Computed values

| formula | case | method | remark | result |
|---|---|---|---|---|
| Cu (111), bare | reaction OctSH → SH* + C8H17* (OctSH = 1-octanethiol), surface cell area 1.48 nm² | rev-vdW-DF2//r2SCAN+rVV10 | r2SCAN+rVV10 missed its lab check on barriers | activation energy from the adsorbed state 1.10 eV; ETS − E(separated reactants) -0.19 eV |
| Si(111) capped by a monolayer of F, one on each topmost Si | etch step ClF3(g) → ClF (near the surface, with no covalent bond to it) + 2 F (together on the site's own Si), with the surface's Si-Si (the named bond) parted (the first reaction of ClF3 near the Si-Si back bond of (*Si)3SiF), 1.15 nm² supercell | rev-vdW-DF2//r2SCAN+rVV10 | r2SCAN+rVV10 missed its lab check on barriers; a structure isn't fully relaxed; another bond may react more easily | activation barrier relative to the adsorbed state 0.12 eV; transition-state energy vs. reactants at infinite separation -0.07 eV; Eb,rev 3.77 eV; Ea,overall (largest rise from any state to a later one) 0.12 eV |